DFT results

HSE06 run on Ni3Mn2V(PO4)6 (space group R3) finished: maximum absolute local magnetic moment on Mn (atomic-sphere integration) = 4.17 μ_B, maximum absolute local magnetic moment on Ni (atomic-sphere integration) = 1.71 μ_B, maximum absolute local magnetic moment on O (atomic-sphere integration) = 0.10 μ_B
HSE06 run on TiNb2Te2Se4 (space group Cm) finished: maximum absolute local magnetic moment on Nb (atomic-sphere integration) = 0.63 μ_B
HSE06 run on BiMn2OsO8 (space group Cmmm) finished: maximum absolute local magnetic moment on Mn (atomic-sphere integration) = 3.45 μ_B, maximum absolute local magnetic moment on Os (atomic-sphere integration) = 0.40 μ_B
HSE06 run on Mg14MnFeO16 (space group P4/mmm) finished: maximum absolute local magnetic moment on Mn (atomic-sphere integration) = 4.15 μ_B, maximum absolute local magnetic moment on Fe (atomic-sphere integration) = 3.44 μ_B
HSE06 run on InGeWO6 (space group P4_2nm) finished: maximum absolute local magnetic moment on W (atomic-sphere integration) = 0.42 μ_B
HSE06 run on CuHgH2F8 (space group P-1) finished: maximum absolute local magnetic moment on F (atomic-sphere integration) = 0.10 μ_B
HSE06 run on Sr2FeAl3O8 (space group P2_1) finished: maximum absolute local magnetic moment on Fe (atomic-sphere integration) = 3.80 μ_B, maximum absolute local magnetic moment on O (atomic-sphere integration) = 0.16 μ_B
HSE06 run on CaCo2Ge2 (space group I4/mmm) finished: maximum absolute local magnetic moment on Co (atomic-sphere integration) = 1.65 μ_B
HSE06 run on K3Zn2MnF9 (space group P4/mmm) finished: maximum absolute local magnetic moment on Mn (atomic-sphere integration) = 4.19 μ_B
HSE06 run on CrOF (space group P2_1/m) finished: maximum absolute local magnetic moment on Cr (atomic-sphere integration) = 2.48 μ_B
HSE06 run on Cs2NaMnF6 (space group I4/mmm) finished: maximum absolute local magnetic moment on Mn (atomic-sphere integration) = 3.32 μ_B
HSE06 run on Tl2InVF6 (space group P-1) finished: maximum absolute local magnetic moment on V (atomic-sphere integration) = 1.53 μ_B